First-principles data

- low-density amorphous InGaZnO<sub>4</sub> (5.53 g/cm³), O atom (bonded to 2 In and 2 Ga at 1.87 to 2.59 Å), no defects, quench #4: LAK on r²SCAN geometries (remark: such values missed their lab check; a learned potential made the glass) C_Q (e²qQ/h) of ¹⁷O -2.27 MHz